Calculated properties

compound	space group	system	method	remark	ΔE_sub [eV]
ZrTiSe3Te	Pm, #6	Sb atom occupying a Te lattice site (next to 2 Ti and 1 Zr), 1/4 substitution	TM	doubtful: it includes the strain energy of another functional's geometry	1.13
TaNb2W4Mo	Pmmm, #47	vanadium atom occupying a Nb lattice site, 1/8 substitution	r2SCAN	-	0.05
Mg2Rh9Zn	P4/mmm	Ru substituting for Rh (site 1 of 4), 1 in 36	r²SCAN+D3(BJ)	-	0.55
ordered Sn0.5Ge0.25Si0.25	I2_12_12_1, #24	Bi atom occupying a Sn lattice site (next to 2 Ge and 2 Sn), 1/16 substitution	BLYP	doubtful: it includes the strain energy of another functional's geometry	0.29
zircon-type yttrium vanadate	-	Cr atom occupying a vanadium lattice site, 1/8 substitution	HSE06	doubtful: it includes the strain energy of another functional's geometry	3.45
FeNi6Ge	P4/mmm, #123	Pt atom occupying a Fe lattice site, 1/4 substitution	r2SCAN	-	0.66
CaV2O5	Pmmn	Sc substituting for V, 1 in 8	r2SCAN	-	-1.56
Pt3TeS4Se	-	P substituting for S (site 1 of 2) in a sheet, 1 in 16	r²SCAN+SOC	doubtful: it includes the strain energy of another functional's geometry	1.06
InAl5	P4/mmm, #123	Zn atom occupying an Al lattice site (site 1 of 3), 1/20 substitution	PBEsol	doubtful: the k-mesh, or the interpolation on it, may be too coarse	0.02
Cu3Au-type MnNi3	-	Pb atom occupying a Mn lattice site, 1/8 substitution	TM	doubtful: it includes the strain energy of another functional's geometry	1.25
rhombohedral Bi2Te3	R-3m	S substituting for Te (3-fold site), 1 in 21	r2SCAN	doubtful: it includes the strain energy of another functional's geometry	-0.02
Sc2CdSnO6	R3, #146	Ti atom occupying a Sc lattice site (site 2 of 2), 1/8 substitution	PBEsol	-	2.11
C15 ZrCo2	Fd-3m, #227	Y atom occupying a Zr lattice site, 1/8 substitution	r²SCAN+rVV10	-	0.72
Co3Pt2Ni3	P-4m2, #115	Fe atom occupying a Co lattice site (next to 2 Co, 6 Ni and 4 Pt), 1/12 substitution	r2SCAN	doubtful: it includes the strain energy of another functional's geometry	-0.40
NiBiTe	P3m1, #156	P atom occupying a Bi lattice site, 1/9 substitution	PET-MAD-S 1.6 (machine-learned potential)	-	0.29
Ta3Al2C	P4_132, #213	Cd atom occupying an Al lattice site, 1/8 substitution	PBEsol	-	0.92
ordered GeSe0.25Te0.75	Cm, #8	Sb atom occupying a Te lattice site (site 2 of 2), 1/9 substitution	HSE06	doubtful: it includes the strain energy of another functional's geometry	0.71
In2Al3P2As3	Cm, #8	Hg atom occupying an Al lattice site (next to 1 As and 3 P), 1/15 substitution	PBEsol+D3(BJ)	doubtful: it includes the strain energy of another functional's geometry	1.86
Ba2PtPdGa6	R-3m	Hg substituting for Ga, 1 in 18	r²SCAN+rVV10+SOC	doubtful: it includes the strain energy of another functional's geometry	0.28
NbMo2Si6	C222	Hf substituting for Mo, 1 in 8	MACE-MPA-0 (machine-learned potential)	-	0.51
In5Sn3	P4/mmm, #123	Si atom occupying an In lattice site (site 1 of 3), 1/20 substitution	LDA	doubtful: it includes the strain energy of another functional's geometry	0.90
Rb2NiAs2	C2/c, #15	Co atom occupying a Ni lattice site, 1/6 substitution	r2SCAN	-	0.59
lutetium disilicate	C2/m, #12	H atom occupying an O lattice site (site 3 of 3), 1/28 substitution	r2SCAN	-	6.95
stannite Cu2CdSiTe4	I-42m	Ag substituting for Cu, 1 in 8	PBEsol	-	0.09